First-principles data

compound; symmetry; system; functional; remark; result
bare Cu(111) surface; -; "H2O adsorbed on a full inhibitor layer of butylphosphonic acid (bound by BuPO3H2 → PC4H10O3* + ½ H2; 5.4 per nm²), 1.48 nm² of surface per supercell"; r2SCAN+rVV10; "this method missed its lab check on layers' densities and losses; includes a rearrangement of the surface"; ΔE_ads for the molecularly adsorbed state (negative = stable) -0.20 eV
chlorine adatom on Si-terminated IrSi(011) (axes chosen so that b < a < c); -; -; detailed balance with unit sticking on optB88-vdW//rev-vdW-DF2; the same calculation in rev-vdW-DF2 missed its lab check on binding energies; "log10 of the desorption rate constant in s⁻¹ at 200 °C -23.8; log10 of the desorption rate constant in s⁻¹ at 300 °C -17.2; log10 of the desorption rate constant in s⁻¹ at 400 °C -12.6"
*N2H4 → *NH2NH + *H on (CH3)3CN*-precovered Mo(110), 1.7 (CH3)3CN* nm⁻²; -; slab area 1.75 × 10⁻¹⁴ cm² per cell; rev-vdW-DF2; "this method missed its lab check on clean surfaces' barriers; any barrier to entering the layer is left out"; transition-state energy referenced to the vapour-phase reactant -1.12 eV
monoclinic HfO2; P21/c; Mg on Hf's site next to interstitial H, charge -1; r2SCAN; -; "Hf Bader charge (one atom, 2.9 Å from the defect center) 2.64 e; O Bader charge (one atom, 3.0 Å from the defect center) -1.37 e; Hf Bader charge (one atom, 3.1 Å from the defect center) 2.65 e; net Bader charge of one oxygen atom located 3.2 Å from the center of the defect, for the lower-valued of 2 kinds of site there -1.36 e; Bader charge on a single O atom at 3.2 Å from the defect centre, the higher of 2 distinct values there -1.30 e; O Bader charge (one atom, 3.3 Å from the defect center) -1.29 e"
the gas-phase dissociative electron attachment e⁻ + PO2F → POF⁻ + O; -; -; r2SCAN-D4//ωB97X-D3(BJ); not checked against measurements; thermochemical threshold at 0 K 3.98 eV
pair of neutral C and Ir atoms in vacuum; -; lowest-energy electronic solution found, head-on encounter, energy as ECM; scalar-relativistic r2SCAN; "not checked against measurements; lacks spin-orbit coupling, which matters here"; "closest-approach distance at 1 eV 1.262 Å; closest-approach distance at 3 eV 1.231 Å; closest-approach distance at 10 eV 1.151 Å; closest-approach distance at 30 eV 1.022 Å; closest-approach distance at 100 eV 0.834 Å"
InGaZnO4 (amorphous, quench rate = 3 K/ps); -; "In atom (bonded to 5 O; to 6 O without the defect; 2.47 Å from the defect) at an O vacancy (charge +2; the missing O was bonded to 1 In and 2 Ga; nearest metals Ga at 2.2 Å, In at 2.5 Å, Ga at 2.7 Å, Ga at 3.2 Å and In at 3.7 Å)"; r2SCAN; "such values missed their lab check, which had only other elements; a learned potential made the glass; includes a lasting rearrangement of the glass"; "quadrupole coupling constant C_Q of ¹¹⁵In 188 MHz; electric-field-gradient (EFG) asymmetry η 0.76"
PF3 adsorbed on Co/Si-terminated CoSi(100); -; -; r2SCAN+rVV10//rev-vdW-DF2; "the same calculation in rev-vdW-DF2 missed its lab check on binding energies; the slab's lower magnetic state isn't used"; "adsorption Gibbs free energy ΔG_ads(T, p) at T = 200 °C and p = 10 Pa, harmonic approximation -0.94 eV; adsorption Gibbs free energy ΔG_ads(T, p) at T = 300 °C and p = 10 Pa, harmonic approximation -0.69 eV; adsorption Gibbs free energy ΔG_ads(T, p) at T = 400 °C and p = 10 Pa, harmonic approximation -0.45 eV"